DFT results

We ran PBE on the (110) face of CoFe (Pm-3m) (thickness t = 4.0 Å) and found that its magnetic moment is 2.2 μB/atom. When the (010) face of RhCo2 (Immm) (thickness t = 3.6 Å) is calculated with PBE, the magnetic moment is 1.6 μB/atom. When the (111) face of bcc Fe (thickness t = 4.1 Å) is calculated with PBE, the magnetic moment is 2.7 μB/atom. When the (001) face of CoAs (Pnma) (thickness t = 5.9 Å) is calculated with LDA, the magnetic moment is 0.0 μB/atom. We ran PBEsol on LaCo3NiZn (P-6m2) and found that its magnetic moment is 0.6 μB/atom. When a (111) film of Ni (≈10 Å thick, Ni → Co substitution at the outermost Ni sites) is calculated with PBEsol, the magnetic moment is 1.1 μB/atom. We ran PBEsol on the (110) face of Co3Ni (P4/mmm) (thickness t = 6.9 Å) and found that its magnetic moment is 1.5 μB/atom. When the (100) face of CaFe2PAs (I4mm) (thickness t = 3.9 Å) is calculated with PBEsol, the magnetic moment is 0.7 μB/atom. When Cd3Pr (Fm-3m) is calculated with PBE (remark: not the ground state), the magnetic moment is 0.6 μB/atom. When PdNi4 (C2/m) is calculated with r2SCAN, the magnetic moment is 0.7 μB/atom. We ran LDA on the (110) surface of L10 NiPt (P4/mmm) (11.5 Å film) and found that its magnetic moment is 0.6 μB/atom. When Sr2FeO3Cl (P4/nmm) is calculated with HSEsol (remark: not the ground state), the magnetic moment is 0.7 μB/atom.